DFT results

vdW-DF-C09 predicts that a 2D form of Bi2Te3 (R-3m) (2 monolayers) has an electron affinity of 4.44 eV. In the lab, Bi2Te3 (R-3m) shows an electron affinity of 5.2 eV.